Simulation summary

* Ir1 Rh2 Ta3 in P4/mmm: r2SCAN volume 15.7 Å³/atom
* Co1 Cu5 Ni4 in C2/m: r2SCAN volume 11.0 Å³/atom
* Cd1 Ge2 La1 Mg1 in I-4m2: r2SCAN volume 22.6 Å³/atom
* C24H20I8N2 in P-1: r2SCAN+rVV10 volume 14.3 Å³/atom
* SrTc2O8 in R-3: r2SCAN volume 16.3 Å³/atom
* Ba1 Gd1 N7 Si4 in P63mc: r2SCAN volume 12.2 Å³/atom
* Cs1 Cu1 K2 S2 in Pnnm: r2SCAN+rVV10 volume 30.3 Å³/atom
* Ge1 P3 Te4 Y8 in R-3m: r2SCAN+rVV10 volume 26.1 Å³/atom
* Ir2 La1 Mg3 in C2/m: r2SCAN volume 20.8 Å³/atom
* Cs2K2PuO6 in C2/m: r2SCAN volume 21.9 Å³/atom
* Ni2 Sn4 Y3 in C2/m: r2SCAN volume 23.4 Å³/atom
* Ga12 Mg1 Sc3 in P4/mmm: r2SCAN volume 17.1 Å³/atom
* Ba1 Sr2 in Pnma: r2SCAN volume 60.2 Å³/atom
* Fe1 H6 N1 O6 P2 in P63mc: r2SCAN+U+rVV10 volume 9.8 Å³/atom
* Cl5 Pu2 in C2/c: r2SCAN+U volume 26.1 Å³/atom
* Ga6 Pd1 Y1 in P4/mmm: r2SCAN volume 18.3 Å³/atom
* Cr5 Cu1 S8 in F-43m: r2SCAN volume 17.6 Å³/atom
* F5 K1 Np1 in C2/c: r2SCAN volume 22.3 Å³/atom
* Ga3 La3 Pt2 in P-62m: r2SCAN volume 24.1 Å³/atom
* As2 La2 Rh5 in P4/mmm: r2SCAN volume 18.4 Å³/atom
* hP16-WB3 in P63/mmc: r2SCAN volume 9.2 Å³/atom
* tungsten(VI) nitride chloride (WNCl3) in P-1: r2SCAN+rVV10 volume 24.7 Å³/atom
* In9 Y3 Zn2 in Immm: r2SCAN volume 23.9 Å³/atom
* Li4CoPoO6 in C2: r2SCAN+U volume 9.8 Å³/atom
* Sc2CoAu in P4/mmm: r2SCAN volume 17.5 Å³/atom
* Os1 Pd1 Sb2 Zr2 in I-42d: r2SCAN volume 21.3 Å³/atom
* In5 Rh6 Zr1 in Cmmm: r2SCAN volume 16.6 Å³/atom
* Ag2 Na2 Te4 U1 in C2/m: r2SCAN+rVV10 volume 28.5 Å³/atom
* Ga8 La3 Pt3 in C2/m: r2SCAN volume 19.6 Å³/atom
* In3 Ni2 Y2 in C2/m: r2SCAN volume 20.6 Å³/atom
* KLi6SbO6 in R-3m: r2SCAN volume 10.0 Å³/atom
* Al6 Pt1 Zn2 in Immm: r2SCAN volume 17.1 Å³/atom